Calculated properties

When the (110) facet of Ge [Ia-3] (d_slab = 7.3 Å, hydrogen termination) is calculated with PBE (remark: doubtful: it includes the strain energy of another functional's geometry), the surface formation energy with respect to the bulk and H2 molecules is 0.436 J m⁻².

We ran PBE on the (110) surface of zinc-blende SiGe [F-43m] (4.0 Å film, hydrogen-capped) and found that its surface formation energy with respect to the bulk and H2 molecules is 0.200 J m⁻².

We ran BLYP on the (10-10) facet of 4H-SiC (d_slab = 10.7 Å, hydrogen termination) (remark: doubtful: it includes the strain energy of another functional's geometry) and found that its surface formation energy with respect to the bulk and H2 molecules is -0.226 J m⁻².